According to r2SCAN meta-GGA, Ta5Al3C (P63/mcm) has a λe-ph of 0.37, a partial λ of the lowest three phonon branches relative to λ_tot of 14 %, a superconducting critical temperature Tc of 0.15 K, an anisotropic superconducting transition temperature of 0.19 K, a superconducting transition temperature from the McMillan formula of 0.16 K and a Tc^AD of 0.17 K.
At the PBEsol + spin-orbit coupling level, CaIr₂Ge₂ (#139) shows a λe-ph of 0.24, a partial λ of the lowest three phonon branches relative to λ_tot of 38 %, a superconducting critical temperature Tc of 0.00 K, an anisotropic superconducting transition temperature of 0.00 K, an electronic heat capacity coefficient renormalised by electron-phonon coupling of 4.1 mJ/(K² mol of formula units) and a sum of the spin-up and spin-down DOS at the Fermi energy of 0.28 per eV per atom.
At the DFT (PBEsol) level, Ni4Pd5 (I4/mmm) shows an electron-phonon mass enhancement parameter λ of minority-spin carriers of 0.47 and a minority-spin transport electron-phonon coupling constant of 0.50.
According to PBEsol + spin-orbit coupling, YAuAl3 (I4mm) has a λe-ph of 0.24, a partial λ of the lowest three phonon branches relative to λ_tot of 40 %, a superconducting critical temperature Tc of 0.00 K, an anisotropic superconducting transition temperature of 0.00 K, an electronic heat capacity coefficient renormalised by electron-phonon coupling of 3.4 mJ/(K² mol of formula units) and a sum of the spin-up and spin-down DOS at the Fermi energy of 0.23 per eV per atom.